Calculations on Cs2S3Si (C2/m) (uniaxial strain ∥ [100]: +2%) with EV93 yield a mean electron mass of 1.49 electron masses. Calculations on GeN8Si2Sn3 (Cm) (at p = 2.5 GPa) with r²SCAN yield a mean electron mass of 0.26 electron masses. Calculations on AsITe (P21/m) (ε_biax = -1.2% in the (100) plane) with HSE06+D3 yield a mean electron mass of 0.28 electron masses. With HSE06+D3(BJ), we obtain for Nb2Se5 (Pmmn) a mean electron mass of 0.37 electron masses. With MS-B86bl, we obtain for LiLuNiPb (F-43m) ((001)-plane biaxial strain: +1.5%, cell clamped out of plane) (remark: doubtful: the gap is so narrow that the bands may be inverted) a mean electron mass of 0.61 electron masses. With MS1, we obtain for AlAs2In2P (P3m1) (at p = 1.5 GPa) a mean electron mass of 0.07 electron masses. With r²SCAN, we obtain for Co2GeNb2Si (P-4m2) (ε = +2.4% along [001], all other strain components zero) (remark: doubtful) a mean electron mass of 0.23 electron masses. Calculations on CdZn4S2Se3 (Imm2) (-1% biaxial strain in the (100) plane) with HSE06 yield a mean electron mass of 0.15 electron masses. With SCAN, we obtain for Hf2GeSiO8 (I-4) (+1% biaxial strain in the (001) plane) a mean electron mass of 1.42 electron masses. With r2SCAN+D3(BJ), we obtain for C2H3As (Cmc21) a mean electron mass of 1.30 electron masses. With r2SCAN+D3(BJ), we obtain for Cl2O (I41/amd) (at p = 2 GPa) a mean electron mass of 0.68 electron masses. With PBEsol, we obtain for Ba5Se4Te (I4/m) (remark: doubtful) a mean electron mass of 0.38 electron masses. With PBEsol, we obtain for CsPo (Pbam) a mean electron mass of 0.56 electron masses. With GLLB-SC, we obtain for CCdFKO3 (P-6m2) (at p = 3 GPa) a mean electron mass of 0.49 electron masses. Calculations on WMo2Se4Te2 (P3m1) (+3.6% uniaxial strain along [11-20], other dimensions held) with HSE06+D3 yield a mean electron mass of 0.54 electron masses. Calculations on Al2SnTe (I-42d) with WC (remark: doubtful) yield a mean electron mass of 0.16 electron masses.